DFT results

We ran GGA-PBEsol on neutral In on the Ga site in GaIn$_{6}$ (C2/m, No. 12) (In-rich case, periodic cell with 28 atoms) and found that its defect formation enthalpy ΔH$_{f}$ is 0.07 eV.
When neutral B on the Ni site (12-fold site) in Ni$_{20}$Fe$_{3}$B$_{6}$ (Fm-3m, No. 225) (vs. pure elements, 29 atoms/cell) is calculated with GGA-PBEsol, the defect formation enthalpy ΔH$_{f}$ is 1.34 eV.
We ran GGA-PBEsol on a neutral Ca-site vacancy in Zn$_{4}$CaSi$_{3}$ (P4/mmm, No. 123) (vs. pure elements, 32 atoms/cell) and found that its defect formation enthalpy ΔH$_{f}$ is 2.55 eV.
We ran GGA-PBEsol on a neutral C vacancy (site 3 of 7) in Hf4Zr4C7N (Cm) (48-atom cell, from the pure elements) and found that its defect formation enthalpy ΔH$_{f}$ is 1.61 eV.
When neutral interstitial O in ZrFe$_{2}$O$_{5}$ (Cmcm, No. 63) (vs. pure elements, 48 atoms/cell) is calculated with HSE (remark: doubtful: it includes the strain energy of another functional's geometry), the defect formation enthalpy ΔH$_{f}$ is 1.05 eV.
When neutral Ru on the Ga site in GaRu$_{4}$Ti$_{5}$ (P4/mmm, No. 123) (vs. pure elements, 40 atoms/cell) is calculated with r²SCAN+rVV10, the defect formation enthalpy ΔH$_{f}$ is -0.87 eV.
When a neutral Ag-site vacancy in AgZrHf$_{2}$N (P4/mmm, No. 123) (vs. pure elements, 30 atoms/cell) is calculated with HSE (remark: doubtful: it includes the strain energy of another functional's geometry), the defect formation enthalpy ΔH$_{f}$ is 3.50 eV.
We ran vdW-DF-cx on neutral Te on the Sb site (site 2 of 3) in ScSbSeTe$_{2}$ (P1, No. 1) (vs. pure elements, 30 atoms/cell) (remark: doubtful: it includes the strain energy of another functional's geometry) and found that its defect formation enthalpy ΔH$_{f}$ is 1.02 eV.
We ran r²SCAN on neutral O at an interstitial site in Ga$_{6}$N$_{5}$Sb (Pm, No. 6) (vs. pure elements, 24 atoms/cell) (remark: doubtful) and found that its defect formation enthalpy ΔH$_{f}$ is -1.01 eV.
We ran PET-OMat-S (machine-learned potential) on a neutral Y-site vacancy in Lu$_{3}$YLa$_{2}$O$_{9}$ (P3m1, No. 156) (vs. pure elements, 60 atoms/cell) and found that its defect formation enthalpy ΔH$_{f}$ is 11.89 eV.
We ran r²SCAN on a neutral H interstitial in Zn3STe2 (P63mc) (36-atom cell, from the pure elements) and found that its defect formation enthalpy ΔH$_{f}$ is 1.53 eV.
We ran vdW-DF2 on a neutral Au-site vacancy in SnCu$_{4}$Au (F-43m, No. 216) (vs. pure elements, 24 atoms/cell) (remark: doubtful) and found that its defect formation enthalpy ΔH$_{f}$ is 0.13 eV.
We ran r²SCAN+rVV10 on a neutral Rh vacancy in RhPdNi2Ge2 (P4mm) (24-atom cell, from the pure elements) and found that its defect formation enthalpy ΔH$_{f}$ is 1.30 eV.
We ran r²SCAN+SOC on a neutral Pd-site vacancy (next to 6 In and 3 La) in InPdLa (P31m, No. 157) (vs. pure elements, 27 atoms/cell) (remark: doubtful: it includes the strain energy of another functional's geometry) and found that its defect formation enthalpy ΔH$_{f}$ is 1.86 eV.
When a neutral N-site vacancy (next to 2 Ge and 2 Si) in HfGe$_{3}$Si$_{2}$N$_{8}$ (R3m, No. 160) (vs. pure elements, 28 atoms/cell) is calculated with LDA (remark: doubtful: it includes the strain energy of another functional's geometry), the defect formation enthalpy ΔH$_{f}$ is 4.10 eV.
When a neutral In vacancy (next to 4 As) in In4NAs3 (P-4m2) (32-atom cell, from the pure elements) is calculated with r²SCAN+rVV10 (remark: doubtful: it includes the strain energy of another functional's geometry), the defect formation enthalpy ΔH$_{f}$ is 3.41 eV.